Calculations on BaCu3Se3 [Pm-3n] with r2SCAN meta-GGA yield a formation energy of -0.80 eV/atom.

With r2SCAN+rVV10, we obtain for La2ICl5 [Pm] a formation energy of -2.67 eV/atom.

With r2SCAN+U+rVV10, we obtain for NH4V(HPO3)2 [Cmc21] a formation energy of -1.53 eV/atom.

With r2SCAN meta-GGA, we obtain for Zr2V2FeCo [Amm2] a formation energy of -0.11 eV/atom.

Calculations on CaCu10In [Pmmm] with r2SCAN meta-GGA yield a formation energy of -0.03 eV/atom.

With r2SCAN meta-GGA, we obtain for BaLaTcN4 [P21/m] a formation energy of -0.99 eV/atom.

With r2SCAN+U, we obtain for rutile NiF2 [P42/mnm] a formation energy of -2.31 eV/atom. Measurements on it find a formation enthalpy of -651.5 kJ/mol, or -2.251 eV/atom (298 K).

With r2SCAN+U+rVV10, we obtain for MnScInBr6 [P312] a formation energy of -1.42 eV/atom.